Simulation summary

Calculations on a neutral aluminum vacancy (V$_\text{Al}$) in a sheet of Al1 Cl1 S1 (cell size N$_{atoms}$ = 36) with HSE06 (remark: doubtful) yield an ionization potential (IP) of 8.85 eV.

Calculations on a (010)-oriented Cu2 Ge1 Hg1 S3 Te1 surface [No. 8] (11.9 Å thick film) with r²SCAN+SOC (remark: doubtful: it includes the strain energy of another functional's geometry) yield a surface formation energy of 0.40 J m-2.